Calculated properties

Calculations on a neutral Li vacancy (6-fold site) in Li2MnTeO6 (C2) (30-atom cell) with DFT-PBEsol yield a M_tot per cell of 8 Bohr magnetons and a max. atomic spin moment m_s of 2.331 Bohr magnetons.
Calculations on the neutral H_{i} defect in monoclinic LiLa2SbO6 (P2_1/c) (40-atom simulation cell) with GAM yield a M_tot per cell of 1.001 Bohr magnetons and a max. atomic spin moment m_s of 0.233 Bohr magnetons.
With DFT (LDA), we obtain for the neutral V_{I} defect in rhombohedral ordered Ca2NCl0.5I0.5 (R-3m) (32-atom simulation cell) (remark: doubtful: the moment doesn't fit the electron count, so bands are partly filled on this k-mesh) a M_tot per cell of 0.556 Bohr magnetons and a max. atomic spin moment m_s of 0.009 Bohr magnetons.
With rVV10, we obtain for the Ge_{Mo} defect in molybdenum trioxide-II (1 in every 8 substituted) a M_tot per cell of 2 Bohr magnetons and a max. atomic spin moment m_s of 0.955 Bohr magnetons.